Simulation summary

formula, space group, method, result
orthorhombic Ni6Co4CuAl intermetallic, "Imm2, orthorhombic", MACE-MPA-0 (machine-learned potential), shear modulus (Hill average) 92.06 GPa; Young's modulus (Hill average) 237.7 GPa; highest zone-centre vibration of the computed cell 313.0 cm⁻¹; energy of mixing from Ni6Cu5Al and Ni6Co5Al in the Immm structure 16.77 meV/atom; Poisson's ratio (Hill average) 0.291; longitudinal speed of sound in a polycrystal 6.097 km/s
zinc blende magnesium monosulfide, -, PET-OMat-S (machine-learned potential), shear modulus (Hill average) 19.56 GPa; Young's modulus (Hill average) 52.48 GPa; elastic constant C11 70.27 GPa; elastic constant C12 47.79 GPa; elastic constant C44 28.33 GPa; Poisson's ratio (Hill average) 0.342
monoclinic magnesium hafnium tantalum nitride Mg3Hf2TaN6, "C2/m, monoclinic", PET-MAD-S 1.6 (machine-learned potential), shear modulus (Hill average) 145.1 GPa; Young's modulus (Hill average) 349.8 GPa; Poisson's ratio (Hill average) 0.206; longitudinal speed of sound in a polycrystal 6.667 km/s; transverse speed of sound in a polycrystal 4.058 km/s; elastic Debye temperature 601.7 K
tetragonal cesium rubidium iron hydride CsRbFeH4, "I-4m2, tetragonal", MACE-MPA-0 (machine-learned potential), shear modulus (Hill average) 5.36 GPa; Young's modulus (Hill average) 14.24 GPa; highest zone-centre vibration of the computed cell 1633 cm⁻¹; energy of mixing from Cs2FeH4 and Rb2FeH4 in the I4/mmm structure 7.130 meV/atom; Poisson's ratio (Hill average) 0.328; longitudinal speed of sound in a polycrystal 2.706 km/s
orthorhombic lanthanum tin oxide La2SnO5, "Pbam, orthorhombic", r²SCAN, shear modulus (Hill average) 69.29 GPa; Young's modulus (Hill average) 181.6 GPa; Poisson's ratio (Hill average) 0.311; longitudinal speed of sound in a polycrystal 5.894 km/s; transverse speed of sound in a polycrystal 3.089 km/s; elastic Debye temperature 430.7 K
Li3AcAs2, C2/m, HSE, shear modulus (Hill average) 39.12 GPa; Young's modulus (Hill average) 93.57 GPa; Poisson's ratio (Hill average) 0.196; longitudinal speed of sound in a polycrystal 4.372 km/s; transverse speed of sound in a polycrystal 2.688 km/s; elastic Debye temperature 323.6 K
BaAgCuSb2, P4/nmm, PET-OMat-S (machine-learned potential), shear modulus (Hill average) 22.54 GPa; Young's modulus (Hill average) 59.27 GPa; elastic constant C11 80.63 GPa; elastic constant C12 39.83 GPa; elastic constant C13 40.41 GPa; elastic constant C33 77.91 GPa
cubic titanium manganese cobalt germanide TiMnCoGe, "F-43m, cubic", SevenNet-0 (machine-learned potential), shear modulus (Hill average) 35.56 GPa; Young's modulus (Hill average) 99.48 GPa; elastic constant C11 191.5 GPa; elastic constant C12 149.3 GPa; elastic constant C44 50.47 GPa; Poisson's ratio (Hill average) 0.399
rhombohedral Ta2Nb5 intermetallic, "R-3m, rhombohedral", MACE-MPA-0 (machine-learned potential), shear modulus (Hill average) 24.83 GPa; Young's modulus (Hill average) 71.08 GPa; elastic constant C11 203.3 GPa; elastic constant C12 158.5 GPa; elastic constant C13 157.9 GPa; elastic constant C33 193.1 GPa
HfZrCSi, P4/mmm, SevenNet-0 (machine-learned potential), shear modulus (Hill average) 82.76 GPa; Young's modulus (Hill average) 211.8 GPa; elastic constant C11 237.8 GPa; elastic constant C12 137.1 GPa; elastic constant C13 68.43 GPa; elastic constant C33 431.7 GPa
hexagonal TiZnGa intermetallic, "P63/mmc, hexagonal", PET-MAD-S 1.6 (machine-learned potential), shear modulus (Hill average) 63.87 GPa; Young's modulus (Hill average) 158.3 GPa; elastic constant C11 199.3 GPa; elastic constant C12 60.80 GPa; elastic constant C13 66.99 GPa; elastic constant C33 134.2 GPa
triclinic MgGaAlSe2TeS, "P1, triclinic", HSE, shear modulus (Hill average) 19.69 GPa; Young's modulus (Hill average) 52.04 GPa; energy of mixing from MgGaAlSe2Te2 and MgGaAlSe2S2 in the C2 structure 8.753 meV/atom; Poisson's ratio (Hill average) 0.321; longitudinal speed of sound in a polycrystal 4.356 km/s; transverse speed of sound in a polycrystal 2.235 km/s